First-principles data

compound & symmetry & system & functional & remark & highest Γ-point phonon frequency [cm⁻¹] \\
\hline
Cu2ZnSiSSe3 & Cm & +1.6% biaxial strain in the (001) plane, other dimensions held & HSE06 & without LO-TO splitting & 456 \\
MgIr$_{3}$ & Imm2, No. 44 & (001) in-plane biaxial strain of -0.75% & r2SCAN & without LO-TO splitting & 351 \\
Ba$_{2}$CuO$_{3}$ & Immm, No. 71 & (001) in-plane biaxial strain of +0.75% & MACE-MPA-0 (machine-learned potential) & without LO-TO splitting & 449 \\
Nb$_{2}$Mo$_{2}$CN$_{3}$ & P2/m, No. 10 & - & SevenNet-0 (machine-learned potential) & without LO-TO splitting & 551 \\
La$_{2}$PdIrGa$_{4}$ & Amm2, No. 38 & - & PBEsol & without LO-TO splitting & 209 \\
Pb$_{3}$SnS$_{2}$Se$_{2}$ & Cmmm, No. 65 & - & PET-MAD-S 1.6 (machine-learned potential) & without LO-TO splitting & 215 \\
InGa6As5Sb2 & Imm2 & -1% biaxial strain in the (001) plane & PET-OMAD-S (machine-learned potential) & without LO-TO splitting & 259 \\
ScIrGa$_{2}$ & Cmcm, No. 63 & P = 4.5 GPa & PBEsol & without LO-TO splitting & 250 \\
GaNbO4 & I-4 & -1% uniaxial strain along [110] & PBEsol & without LO-TO splitting & 1014 \\
BaSrSbF & P4/nmm, No. 129 & keeping the BaSrBiF lattice & r2SCAN & without LO-TO splitting & 209 \\
Y$_{2}$N & R$\bar{3}$m, No. 166 & - & PET-OMat-S (machine-learned potential) & without LO-TO splitting & 371 \\
CdSnZn2Te4 & I-4 & -0.75% uniaxial strain along [001] & PET-OMat-S (machine-learned potential) & without LO-TO splitting & 160 \\
Al$_{2}$RuPd & Fm$\bar{3}$m, No. 225 & keeping the Hf$_{2}$RuPd lattice & optB88-vdW & without LO-TO splitting & 190 \\
In$_{4}$P$_{2}$AsSb & P3m1, No. 156 & P = 1 GPa & r2SCAN & without LO-TO splitting & 325 \\
LuBiO3 & R-3 & - & r2SCAN & without LO-TO splitting & 572 \\
CdZn$_{3}$Se$_{2}$Te$_{2}$ & Cm, No. 8 & - & PET-OMAD-S (machine-learned potential) & without LO-TO splitting & 208 \\
BePbSb$_{2}$ & I$\bar{4}$2d, No. 122 & under biaxial strain of +2% in the (100) plane, other dimensions fixed & r2SCAN & without LO-TO splitting & 436 \\
Sc4La3BiO12 & P1 & -2% biaxial strain in the (001) plane & r2SCAN & without LO-TO splitting & 715 \\
Ga$_{5}$PBi$_{3}$Sb & R3m, No. 160 & - & PBEsol & without LO-TO splitting & 322 \\
CaPd$_{2}$Sn & R$\bar{3}$m, No. 166 & - & HSE06 & without LO-TO splitting & 215 \\
WRuSiGe$_{3}$ & Cm, No. 8 & - & PBEsol & without LO-TO splitting & 336 \\
In$_{3}$GaS$_{3}$Se$_{3}$ & R3, No. 146 & - & PBEsol & without LO-TO splitting & 283 \\
Cs$_{2}$PbZn$_{2}$Se$_{3}$S & Cm, No. 8 & - & HSE06 & without LO-TO splitting & 243 \\
CdHg$_{2}$SnTe$_{4}$ & I$\bar{4}$, No. 82 & - & PBEsol & without LO-TO splitting & 136 \\